Compound; Symmetry; System; Method; Remark; Result
PdAuSn₄; No. 123; -; r²SCAN; -; density of states within about 0.4 eV of the Fermi level 0.394 states/eV per atom
W₂MoReS₈; No. 44; Ta substitutional on W, 1 in 4; r2SCAN+rVV10; doubtful: the average over energy may be far from the value at the Fermi level itself, and can even change the other way; density of states within about 0.4 eV of the Fermi level 0.286 states/eV per atom
ScFe₃; No. 166; -; GGA-PBEsol; -; "density of states within about 0.4 eV of the Fermi level 0.962 states/eV per atom; spin polarisation near the Fermi level -2.58 %; largest spin moment on one atom 1.791 μB"
NiCu₆; No. 2; -; r2SCAN+rVV10; -; density of states within about 0.4 eV of the Fermi level 0.456 states/eV per atom
NbW2AlN4; Pm; -; r²SCAN; -; density of states within about 0.4 eV of the Fermi level 0.332 states/eV per atom
Ca₂NiZn₇; No. 21; Au substitutional on Zn (site 2 of 5), 1 in 21; GGA-PBEsol; doubtful; density of states within about 0.4 eV of the Fermi level 0.462 states/eV per atom
SrMg₁₁Ni; No. 12; neutral missing Ni atom, 52-atom cell; r²SCAN; -; density of states within about 0.4 eV of the Fermi level 0.509 states/eV per atom
Ca3Cu8Ga3; P-1; -; r²SCAN; -; density of states within about 0.4 eV of the Fermi level 0.397 states/eV per atom
SrLaRh₂N₂; No. 115; neutral missing N atom, 24-atom cell; HSE; -; density of states within about 0.4 eV of the Fermi level 0.385 states/eV per atom
Hf₂PdNi₃Al₂; No. 156; neutral Hf antisite on the Pd site, 32-atom cell; r²SCAN; -; density of states within about 0.4 eV of the Fermi level 0.494 states/eV per atom
Y5HfN6; C2/m; -; optB88-vdW; -; density of states within about 0.4 eV of the Fermi level 0.125 states/eV per atom
YPtAs; No. 194; Ca substitutional on Y (site 2 of 2), 6.25% Ca; HSE; -; density of states within about 0.4 eV of the Fermi level 0.172 states/eV per atom